Simulation summary

At the transition-state theory on rev-vdW-DF2 level, a single Na adatom on bare α-quartz SiO2(0001), closed by siloxane bridges (remark: the same calculation in r2SCAN+rVV10 missed its lab check on barriers; the search for paths was incomplete; a saddle lies slightly off the traced path; the prefactor is assumed, and may be tenfold off) shows a rate constant k_hop(25 °C) per path, second easiest direction of 2e+10 s⁻¹, a rate constant k_hop(100 °C) per path, second easiest direction of 7.8e+10 s⁻¹ and a rate constant k_hop(250 °C) per path, second easiest direction of 4.1e+11 s⁻¹.
At the r2SCAN molecular dynamics level, the recoil ejection of HfF from the surface of initially clean amorphous HfO₂ in which O is replaced by 2 F, 7.5 per square nanometre (outward-normal kick to HfF (6× Hf-F surface bonds, Hf at −1.82 Å relative to the highest atom), 1.19 nm² cell area, 0 K, one trajectory, 8.571 eV recoil, fragment comprising the kicked atoms and ligands that remained bound to them, less any that dissociated) (remark: may be off, as the trajectory didn't conserve energy well; a learned potential made the glass) shows a M_frag (atomic spheres) at 344.33 fs of 0.00 Bohr magnetons and a M_frag (atomic spheres) at 425.33 fs of 0.00 Bohr magnetons.